| crystal | space group | theory | estimated energy of Eu²⁺'s lowest 4f-5d absorption [eV] |
|---|---|---|---|
| Ca3AlN3 | P21/c | r²SCAN+U ΔSCF, scaled to measurement | 1.71 |
| strontium orthoborate | C2/m | r²SCAN+U ΔSCF, scaled to measurement | 2.08 |
| CaSi2O5 | P-1 | r²SCAN+U ΔSCF, scaled to measurement | 2.96 |
| CaLi2O2 | P-3m1 | r²SCAN+U ΔSCF, scaled to measurement | 2.01 |